Calculated properties

At the ωB97X-D3(BJ) level, the product complex of the gas-phase protolysis Sc(Me-amd)Cp2 + HCl → ScCp2Cl + HMe-amd (singlet; HMe-amd: N,N'-dimethylacetamidine, Me-amd: N,N'-dimethylacetamidinate) shows a Sc-N distance (bond that the reaction breaks) of 2.31 Å, a Sc-N Mayer bond order (bond that the reaction breaks) of 0.41, a H-Cl distance (bond that the reaction breaks) of 2.10 Å, a H-Cl Mayer bond order (bond that the reaction breaks) of 0.17, a Sc-Cl distance (bond that the reaction forms) of 2.47 Å and a Sc-Cl Mayer bond order (bond that the reaction forms) of 0.83.